r2SCANh run on CoF3 (C2221) finished: ΔE_f = -2.3 eV per atom; vs observed: CoF3 (R-3c): formation enthalpy -811.2 kJ/mol (298 K)
DFT-r2SCAN run on MoMn₂FeB₄ (molybdenum manganese iron boride) (No. 6) finished: ΔE_f = -0.4 eV per atom
r2SCAN+rVV10 run on LuSBr (No. 59) finished: ΔE_f = -2.2 eV per atom
PBE0 run on MgB₂O₄ (No. 14) finished: ΔE_f = -2.6 eV per atom